Calculated properties

Crystal  Space group  System  Functional  Remark  Result
bilayer of ZrSSe (S-Zr-Se from the bottom) in AbC BcA stacking  -  atomic planes listed from the bottom, A/B/C for anions and a/b/c for cations  HSE06 on r2SCAN+rVV10 geometries  not checked against measurements  Γ-point valence band edge referenced to the upper vacuum level -6.480 eV; contribution of layer 1 from the bottom to the valence band maximum 10 %; contribution of layer 2 from the bottom to the valence band maximum 90 %; conduction band edge at M with respect to the vacuum level above the slab -5.181 eV; fraction of the CBM state localized on layer 1 from the bottom 66 %; fraction of the CBM state localized on layer 2 from the bottom 34 %
hafnon (hafnium silicate)  -  Ti_{Hf}-V_{Si} pair, charge -1, spin 1/2, about C2v symmetry, nucleus: Si with 4 O at 1.62 to 1.64 Å, 3.36 Å from the atom with the most spin, mean of 2 alike  r2SCAN on HSE06 geometries  -  Voronoi atomic spin population ρ 0.000 electrons
rutile titanium dioxide  -  Co_{Ti}, charge +1, spin 1, about C1 symmetry, nucleus: Co with 6 O at 1.81 to 1.92 Å, part of the defect, 1.81 Å from the atom with the most spin  PBEsol on HSE06 geometries  transition-metal guests' couplings missed their lab check; this charge is never the stable one; the orbital term is left out, and may be large  ⁵⁹Co Fermi contact coupling constant -79.0 MHz; anisotropic ⁵⁹Co hyperfine parameter b (A∥ = a + 2b) -36.6 MHz
first Si-Ge hydrolysis transition state (SiGe cluster model Si(GeH3)(OH)F-GeH3, aqueous)  -  3 further explicit waters, in pure water, associative path; at this point: Si-O forms and 2 H transfers  B3LYP-D4/C-PCM  -  Si–Ge(leaving group) distance 2.409 Å; imag. freq. (abs. value) 364 cm-1; length of the forming Si–O bond 1.791 Å; angle of the bond being formed to the leaving-group bond 91 °
ferroelectric orthorhombic hafnium oxide  -  Al_{Hf}-H_{i} pair, charge 0, C1 symmetry, local vibrational mode: the highest of 2, mainly a stretch of O-H  r²SCAN  rough, as the stretch pulls hard on its neighbours  ω_harm 3455 cm-1; harmonic frequency with the defect's H replaced by D 2512 cm-1; harmonic LVM frequency with one ¹⁶O located 0.98 Å from the defect H replaced by ¹⁸O 3444 cm-1
CoAl-on-CoAl(110) thermal ALD (Al/Co-terminated starting surface, CoH(PF3)4 pulse, then Al(CH3)3 pulse, then H2 pulse)  -  doses: 10 Pa for 2 s then 100 Pa for 10 s then 100 Pa for 10 s, with 5 s purges  a mean-field microkinetic model on rev-vdW-DF2 (worse than guessing on published processes)  this model missed its lab check; growth from the precursor alone may be false; no growth of CoAl, with solid AlP favoured; that may be false, as this functional puts deposition too far uphill; not yet steady  net Al GPC at 200 °C 0.11 atoms/nm²
bare wurtzite ZnO(10-10)  -  ligand transfer O* + SOF2 → O-SOF* + F*, which hands F to a top Zn atom (originally bonded to 3 O), 1.34 nm² cell  ωB97M-V//r2SCAN+rVV10  not checked against measurements  E_ads before reaction (negative = bound) -0.91 eV; energy of reaction, separated reactants to product -2.33 eV
amorphous Al2O3 on an amorphous SiO2 substrate  -  interstitial H (charge -1; 1.4 Å into the amorphous SiO2 from the interface; nearest its centre are H at 0.0 Å, Al at 1.6 Å and O at 2.3 Å) in a stack  PBEsol on HSE06 geometries  atoms' shifts narrowly missed their lab check; one small model of the interface  Al 2p ΔBE due to the defect (initial state, single atom, r = 2.8 Å from the defect centre) -0.33 eV; O 1s ΔBE due to the defect (initial state, single atom, r = 3.1 Å from the defect centre) -0.57 eV; Al 2p ΔBE due to the defect (initial state, single atom, r = 3.2 Å from the defect centre) -0.45 eV; Si 2p ΔBE due to the defect (initial state, single atom, r = 3.2 Å from the defect centre) -0.41 eV; O 1s ΔBE due to the defect (initial state, single atom, r = 3.3 Å from the defect centre) -0.34 eV; Si 2p ΔBE due to the defect (initial state, single atom, r = 3.3 Å from the defect centre) -0.36 eV
bare Co(0001)  -  Br atom (bonded to 3 Co of the surface; one of 2 alike) of reacted Br2 (split into 2 × Br (on Co)), coverage 1.19 per nm²  PBEsol ΔSCF on r2SCAN+rVV10 geometries  other products may be lower  E_B(Br 3d5/2) (E_F = 0, calibrated to one experimental line) 69.09 eV
amorphous indium gallium zinc oxide with an atomic ratio of In:Ga:Zn = 4:1:1  -  Ga atom (bonded to 5 O; 3.79 Å from the defect) at an O vacancy with one H 3.5 Å away (charge -1; as H on metal; the missing O was bonded to 2 In and 1 Ga; the metals nearest to the vacant site are In at 1.7 Å, In at 1.8 Å, In at 2.1 Å, In at 3.0 Å and In at 3.6 Å)  HSE06 on r2SCAN geometries  such values missed their lab check; a learned potential made the glass; it may ionize in a larger cell; metals trap two of the electrons, and in HSE06 such forms are almost never as stable as charge +1  gallium-71 quadrupolar coupling C_Q -6.8 MHz
InGaZnO4  -  recoiling O atom, layered, Ga/Zn-ordered structure, axes b < a < c, bonded to 1 Ga and 3 In, 182-atom cell at 0 K, kicked along [-1 0.76 0.51], 20° from pointing at a bonded neighbour, on a line that passes 0.8 Å from the In atom 2.1 Å ahead, one trajectory after a recoil of 29.7 eV  PBEsol on r2SCAN geometries  not checked against measurements; may be off, as a trajectory didn't conserve energy well; may depend on the k-points and the cell's size  maximum potential energy along the trajectory relative to the perfect crystal 17.73 eV
(10-10) surface of GaN, capped with one OH per top-layer Ga and one H per top-layer N, in which 1.0 OH per nm² have been replaced by Cl  -  surface unit cell of 0.99 nm²  r2SCAN+rVV10  -  E_v of the slab's upper half relative to E_vac -6.78 eV; vacuum-referenced CBM projected on the upper half of the slab -3.85 eV
amorphous In-Ga oxide (In:Ga = 3:1)  -  In atom (bonded to 5 O and 1 H; to 6 O without the defect; 2.30 Å from the defect) at an O vacancy holding one H (charge -1; as H on metal; the missing O was bonded to 2 In and 2 Ga; nearest metals Ga at 1.8 Å, In at 2.3 Å, In at 2.6 Å, Ga at 3.4 Å and Ga at 3.5 Å)  HSE06 on r2SCAN geometries  such values missed their lab check, which had only other elements; a learned potential made the glass; the structure isn't a minimum in HSE06; it may ionize in a larger cell; metals trap two of the electrons, and in HSE06 such forms are almost never as stable as charge +1; includes a lasting rearrangement of the glass  C_Q(¹¹⁵In) -228 MHz
Ir(C2H4)Cp adsorbed on Ir(100)  -  -  RPBE//rev-vdW-DF2  the same calculation in rev-vdW-DF2 missed its lab check; an adsorbate's ring lies on the surface, and has nearly left its metal  formation energy with Ir(s), CH4(g) and H2(g) as reference states 7.38 eV
indium phosphide  F-43m  O_P substitutional defect at a 30° Shockley partial with In core, Burgers vector 1/6⟨112⟩, line along ⟨110⟩, glide plane (111), core structure: glide set, with its core atoms paired along the line, one defect per 16.7 Å of line  r²SCAN  -  shortest interatomic distance to O at the core in charge state +1 2.25 Å; net atomic charge of O at the dislocation core from Löwdin population analysis, charge state +1 -0.72 e; distance of the lowest-energy site from the dislocation core centre, charge state +1 3.4 Å; Voronoi excess volume, before segregation, of its most favourable core site at charge +1 -0.6 %
bixbyite indium oxide  -  Co_{In}, In site with O coordination number 6 and average bond distance 2.18 Å, supercell moment 1 μB for charge +1, 2 μB for charge 0, metastable atomic arrangement for charge 0  HISS  a lower electronic state was found; such values missed their lab check  E(q = +1, R_eq of q = 0) − E(q = +1, R_eq of q = +1) 1.00 eV; Huang–Rhys factor in charge state +1, starting from the geometry of charge state 0 23; effective phonon frequency ħΩ for charge state +1 in the +1/0 configuration coordinate diagram 39 meV; E(q = 0, R_eq of q = +1) − E(q = 0, R_eq of q = 0) 1.15 eV; Huang–Rhys factor in charge state 0, starting from the geometry of charge state +1 30; effective phonon frequency ħΩ for charge state 0 in the +1/0 configuration coordinate diagram 34 meV
rhodium aluminide  Pm-3m  vacancy-mediated titanium diffusion, Rh-substitutional, in a pair with V_Rh, rich limits at Δμ_i = 0 or zero vacancy formation energy, whichever is reached first, without other compounds  RPBE on r2SCAN geometries  the same calculation in r2SCAN missed its lab check; an upper bound; diffusion in real samples may be far faster  activation energy of diffusion with equilibrium vacancies, Rh-rich 4.72 eV; activation energy of diffusion with equilibrium vacancies, Al-rich 3.13 eV
N-vacancy defect near the interface of pseudomorphically strained Al0.5Ga0.5N on GaN(0001)  -  6.0 Å into the Al0.5Ga0.5N from interface 1, the Ga-face (0001) of GaN against Al0.5Ga0.5N, site bonded to 2 Al + 2 Ga  r²SCAN  one site in one model; one charge is only metastable; the same calculation in HSE06 missed its lab check  thermodynamic charge transition level ε(+1/0) referenced to the GaN valence band maximum 2.71 eV; thermodynamic charge transition level ε(0/-1) referenced to the GaN valence band maximum 3.11 eV
pre-reactive complex for the protonolysis reaction WOF4 + H2O2 → WO(OOH)F3 + HF in the gas phase  -  spin multiplicity 1  PBE0-D3(BJ)//ωB97X-D3(BJ)  not checked against measurements  relative enthalpy at 298 K (vs. separated reactants) -61.3 kJ mol⁻¹
wurtzite AlN  P63mc  Ga on Al's site next to interstitial N, charge +2, spin 1/2, about C1 symmetry, nucleus: N with 1 N at 1.18 Å and 1 Al at 1.94 Å, part of the defect and with the most spin  r2SCAN on HSE06 geometries  in a test radical the isotropic part was over 25% off the all-electron value  isotropic ¹⁴N hfcc 31.5 MHz; ¹⁴N anisotropic hyperfine constant b (A∥ = a + 2b) 32.4 MHz
the transition state of the gas-phase protolysis AlH2(CH3) + H2 → AlH3 + CH4  -  singlet path  ωB97X-D3(BJ)  -  d(Al–C) of the breaking bond 2.13 Å; MBO(Al–C) for the breaking bond 0.66; breaking-bond distance r(H–H) 1.06 Å; Mayer BO (H-H, breaking) 0.39; length of the forming Al–H bond 1.74 Å; Mayer bond order between the bond-forming Al and H atoms 0.49
the aqueous cleavage of the Si-N bond of SiF3-NHSiH3 (a cluster model of silicon nitride) by F⁻  -  4 further explicit waters, etchant at 1 mol/L, associative path  ωB97M-V/SMD//B3LYP-D4  this method missed its lab check  ΔG of the reactant complex vs. separated reactants (25 °C) 16.3 kJ mol⁻¹; G_rel of the 1st TS (forming Si–F bond, 25 °C, zero at separated reactants) 21.7 kJ mol⁻¹; ΔG(INT1, adduct) at 25 °C relative to separated reactants -36.9 kJ mol⁻¹; ΔG_TS2 relative to the free reactants (Si-O bond forming, T = 25 °C) -5.8 kJ mol⁻¹; ΔG of the second intermediate vs. separated reactants (adduct, 25 °C) -8.2 kJ mol⁻¹; G_rel of the 3rd TS (2 H transfers, T = 25 °C, separated reactants as reference) 8.9 kJ mol⁻¹
monoclinic ZrO2  P21/c  Co on Zr's site, charge -2, spin 3/2, about C1 symmetry, nucleus: O with 2 Zr at 1.99 to 2.07 Å and 1 Co at 2.10 Å, 2.1 Å from the atom with the most spin  r2SCAN on HSE06 geometries  in a test radical the isotropic part was over 25% off the all-electron value  ¹⁷O Fermi contact term -13.9 MHz; ¹⁷O dipolar hyperfine coupling T (A∥ = a_iso + 2T) -2.54 MHz
clean Si(001)-2×1, with one As atom just under the site  -  reaction SiH2Cl2(g) → SiHCl2* + H* (dissociative adsorption) at the two atoms of one dimer (bare Si and bare Si), 2.36 nm² cell  r2SCAN+rVV10  this method missed its lab check on barriers  surface reaction barrier from the adsorbed reactant, E_act 0.34 eV; effective energy barrier (largest climb from any state to any later state on the path) 0.34 eV
hydroxylated α-cristobalite SiO2(101) (single silanols, 4.9 OH/nm²)  -  band of the bend of CH bonded to two C and Ir (mixed with the rock of CH2 bonded to two C; the 8th highest in wavenumber of 8 such; one mode per cell) at the reacting site after the step O-H* + Ir(EtCp)(cod) → O-Ir(cod)* + EtCpH (cod = 1,5-cyclooctadiene), 1.6 nm² supercell  r2SCAN+rVV10  the product may have lower forms  relative weight of the specified vibration in the band 40 %
amorphous indium gallium zinc oxide with an atomic ratio of In:Ga:Zn = 1:1:4  -  Ga atom (neighbours O at 1.89, 1.90, 1.94, 1.98 and 2.08 Å; nearest metal Zn at 3.20 Å; 2.57 Å from the defect) at interstitial H (charge +1; as a hydroxyl; nearest metals Zn at 2.3 Å, Ga at 2.4 Å, Zn at 2.5 Å, Ga at 2.6 Å and Zn at 3.1 Å)  r²SCAN  not checked against measurements; a learned potential made the glass; includes a lasting rearrangement of the glass; without the cell's charged background, about 0.2 eV higher per unit of positive charge; with the core hole its sign may differ  initial-state Ga 1s core-level binding energy shift relative to the Ga average in the defect-free film 0.51 eV; Ga 1s binding energy shift without final-state effects, relative to the same atom in the absence of the defect 0.25 eV
reaction Rh(EtCp)(cod)* + O* → Rh(cyclo[CCH2CH2CHCHCH2CH2CH])(EtCp)* + OH* on Rh(211) precovered with 7.9 O per nm²  -  1.78 nm² cell, cod: 1,5-cyclooctadiene  harmonic transition-state theory on RPBE//rev-vdW-DF2  the layer rearranges into a higher form than its reference, and a lower one may exist; the barrier may be too high, as the path starts above the reactants' lowest state; the surface itself rearranges; may be too fast, as any rise to the separated fragments isn't counted  log10 of the forward rate constant in s⁻¹ at 200 °C, per site at unit coverages -7.7; log10 of the forward rate constant in s⁻¹ at 300 °C, per site at unit coverages -4.1; log10 of the forward rate constant in s⁻¹ at 400 °C, per site at unit coverages -1.6
beta-Si3N4  P63/m  Al on Si's site next to Mg on Si's site, charge 0, spin 1/2, about C1 symmetry, nucleus: N with 3 Si at 1.72 to 1.74 Å, 2.75 Å from the atom with the most spin, mean of 2 alike  r2SCAN on HSE06 geometries  in a test radical the isotropic part was over 25% off the all-electron value  isotropic ¹⁴N hfcc 2.26 MHz; ¹⁴N anisotropic hyperfine constant b (A∥ = a + 2b) 1.66 MHz
Hf0.5Zr0.5O2/SiO2 gate stack on Si(001)  -  Si atom (bonded to 4 O at 1.60 to 1.70 Å; 2.3 Å from the defect's centre; 2.4 Å into the amorphous SiO2 from the Si/SiO2 interface at the channel's lower face) at interstitial H (charge +1; 2.8 Å into the amorphous SiO2 from the SiO2/Hf0.5Zr0.5O2 interface nearest the channel's lower face) in a stack  PBEsol ΔSCF on HSE06 geometries  atoms' shifts narrowly missed their lab check; one small model of the interface; the frozen core made Si's shifts 12% too large in test molecules; includes this model's interface dipole  Si 2p binding energy minus its mean over interior atoms of the silicon without the defect 3.41 eV; initial-state (IS) core-level shift ΔE_IS of Si 2p, with the mean binding energy inside the defect-free silicon taken as zero 1.59 eV; total minus initial-state Si 2p binding energy shift, both relative to the interior average of the defect-free Si 1.82 eV
a-InZnO (In:Zn = 1:5)  -  O atom (bonded to 1 In and 2 Zn; to 1 In and 3 Zn without the defect; 1.73 Å from the defect) at interstitial H (charge +1; as a hydroxyl; nearest metals Zn at 2.2 Å, Zn at 2.4 Å, Zn at 2.6 Å, Zn at 2.7 Å and In at 2.8 Å)  HSE06 on r2SCAN geometries  such values missed their lab check; a learned potential made the glass  ¹⁷O quadrupolar coupling constant C_Q 3.54 MHz
HBr* on Al3Ti(110) (Al-terminated) with 8.6 Br per nm² pre-adsorbed  -  1.4 nm² surface supercell  optB88-vdW//rev-vdW-DF2  the same calculation in rev-vdW-DF2 missed its lab check on clean surfaces; the surface itself rearranges; the layer rearranges into a lower form than its reference; the layer has a lower arrangement that the search missed; may include a further rebuilding of the surface  ΔE_ads (negative for stable adsorption) -0.29 eV; adsorption energy relative to that on the clean surface (positive = destabilized) 0.02 eV
reaction of [MoO3(C6H4O2)]²⁻ with C6H6O2 in water to give [MoO2(C6H4O2)2]²⁻ and H2O  -  ligand, in any protonation state: catecholate  PBE0-D3(BJ)/SMD//B3LYP-D4 with no outer waters  not checked against measurements, and ωB97M-V/SMD's mean absolute error on binding constants is 9.3 log units  log K at 25 °C 3.1